Calculated properties

| Formula | Space group | Case | Functional | Remark | Result |
|---|---|---|---|---|---|
| Hf2Cd | I4/mmm | (101) surface, ending in half a plane of Cd over Hf | r2SCAN meta-GGA | - | isotropic part of the surface stress tensor (positive for tension) 1.4 N/m |
| Cu4Ti7S16 (10-11) surface | R3m, rhombohedral | 4 S termination above Cu, 3 Ti and Cu and, on the other side, Cu termination above 3 S | r2SCAN meta-GGA | - | surface energy γ̄ (mean of top and bottom surfaces) 0.58 J/m2; mean tensile surface stress averaged over in-plane directions 0.5 N/m |
| Ag2MgSnS4 | I-4 | S vacancy | r²SCAN with HSE06 band edges | further charges may be stable | number of singly occupied orbitals in the +2 charge state 0.00; number of singly occupied orbitals in the +1 charge state 1; number of singly occupied orbitals in the 0 charge state 0.00 |
| BaSiF6 | R-3m | self-trapped electron | r2SCAN meta-GGA | - | self-trapping energy E_ST 0.97 eV; energy level below the conduction band minimum 4.88 eV; distortion energy E_dist 3.91 eV; hopping barrier 0.97 eV |